Hf₃GeCN in P3̄m1, O(N) center, 25% O / DFT (LDA) / density of states within about 0.4 eV of the Fermi level 0.333 states/eV per atom
Ti₂RhCuAl₈ in P4/mmm / optB86b-vdW / density of states within about 0.4 eV of the Fermi level 0.542 states/eV per atom
Hf₃MoC₄ in P1̄, N(C) center (next to 5 Hf and 1 Mo), 1 in 16 / hybrid DFT (HSE06) / density of states within about 0.4 eV of the Fermi level 0.253 states/eV per atom
4Hb-TaS₂, Mg(Ta) center (site 1 of 2), 1 in 12 / r2SCAN+D3(BJ) / density of states within about 0.4 eV of the Fermi level 0.435 states/eV per atom
YMn₂Ga₂C in P4/mmm / DFT (r2SCAN) / density of states within about 0.4 eV of the Fermi level 0.387 states/eV per atom / spin polarisation near the Fermi level 25.84 % / largest spin moment on one atom 2.846 μB
delta-WN in P-6m2, La substituting for W, 25% La / DFT (LDA) / density of states within about 0.4 eV of the Fermi level 0.360 states/eV per atom
YPd₅Te in P4/mmm / SCAN+rVV10 / density of states within about 0.4 eV of the Fermi level 0.341 states/eV per atom
Sr₂Ag₃Zn₄Sn in C222, Ni(Zn) center (site 1 of 3), 1 in 12 / DFT (r2SCAN) / density of states within about 0.4 eV of the Fermi level 0.435 states/eV per atom
TaNb₂Mn₃ in P4/mmm, Nb(Ta) (q = 0) center, 24-atom cell / hybrid DFT (HSE06) / density of states within about 0.4 eV of the Fermi level 0.230 states/eV per atom
TiAl₃ in I4/mmm / DFT (PBEsol) / density of states within about 0.4 eV of the Fermi level 0.385 states/eV per atom
Ta₂NbWC₃ in R3m, Cr(Nb) center, 1 in 4 / HISS / density of states within about 0.4 eV of the Fermi level 0.273 states/eV per atom / spin polarisation near the Fermi level 1.98 % / net spin moment of the cell 2.414 μB / largest spin moment on one atom 2.582 μB
Sc3ZrN4 in Cmmm / DFT (PBEsol) / density of states within about 0.4 eV of the Fermi level 0.157 states/eV per atom
Sr3Ag9In2 in C2/m, La substituting for Sr (18-fold site), 1 in 6 / DFT (r2SCAN) / density of states within about 0.4 eV of the Fermi level 0.428 states/eV per atom
Ti₂W in I4/mmm, Vac(W) (q = 0) center, 27-atom cell / r2SCAN+rVV10+SOC / density of states within about 0.4 eV of the Fermi level 1.482 states/eV per atom
LaCuO₃ in R3̄c, Te(Cu) center, 1 in 8 / DFT (r2SCAN) / density of states within about 0.4 eV of the Fermi level 0.242 states/eV per atom
Zr₄Ti₃N₇ in P1̄, Zr(Ti) (q = 0) center (site 1 of 2), 28-atom cell / r2SCAN+SOC / density of states within about 0.4 eV of the Fermi level 0.367 states/eV per atom
Mg₅In₄Ga in P4/mmm, Vac(In) (q = 0) center (site 2 of 2), 40-atom cell / DFT (r2SCAN) (remark: doubtful) / density of states within about 0.4 eV of the Fermi level 0.359 states/eV per atom
Hf₇Nb₁₂Mo₂W₇C₂₁ in P1, middle pair / hybrid DFT (HSE06) / density of states within about 0.4 eV of the Fermi level 0.207 states/eV per atom
GeSi₃C₃Sn in P3m1, Hᵢ (q = 0) center, 48-atom cell / BLYP (remark: doubtful: the cells may differ in a second way, such as a distortion that only some of them made, so their differences needn't come from the stated change) / density of states within about 0.4 eV of the Fermi level 0.114 states/eV per atom
Y₂IrRh₃Ge₄ in P4̄m2 / r2SCAN-L / density of states within about 0.4 eV of the Fermi level 0.477 states/eV per atom
GdAgCu₄ in F4̄3m / HSE12s / density of states within about 0.4 eV of the Fermi level 0.366 states/eV per atom / spin polarisation near the Fermi level -16.15 % / largest spin moment on one atom 7.164 μB
Mg₄RhCu₃ in P4/mmm, Au(Rh) center, 1 in 4 / DFT (LDA) / density of states within about 0.4 eV of the Fermi level 0.361 states/eV per atom
Pd₁₂Zn₃Bi in P4/mmm / N12 / density of states within about 0.4 eV of the Fermi level 0.772 states/eV per atom
ZrAu6Ag in C2/m / DFT (r2SCAN) / density of states within about 0.4 eV of the Fermi level 0.375 states/eV per atom
Zr10Si7 in P-31m, Ga substituting for Si (6-fold site), 1 in 21 / BEEF-vdW / density of states within about 0.4 eV of the Fermi level 0.651 states/eV per atom
Sc3Zr5N8 in R-3m, neutral N vacancy (next to 2 Sc and 4 Zr), 32-atom cell / DFT (r2SCAN) / density of states within about 0.4 eV of the Fermi level 0.253 states/eV per atom
Ti₂MoP₂ in P4/mbm / WC / density of states within about 0.4 eV of the Fermi level 0.620 states/eV per atom
K₂NaZnF₆ in I4/m, Cd(Zn) center, 1 in 4 / DFT (LDA) / density of states within about 0.4 eV of the Fermi level 0.606 states/eV per atom
ThCuAsO in P4/nmm / DFT (r2SCAN) / density of states within about 0.4 eV of the Fermi level 0.043 states/eV per atom
NiOsAl4B4 in P4/m / vdW-DF-cx / density of states within about 0.4 eV of the Fermi level 0.229 states/eV per atom
Sr2Au3Zn4Al in C222 / hybrid DFT (HSE06) / density of states within about 0.4 eV of the Fermi level 0.382 states/eV per atom
V₃Ag₂SbS₆ in P6̄2m / hybrid DFT (HSE06) / density of states within about 0.4 eV of the Fermi level 0.459 states/eV per atom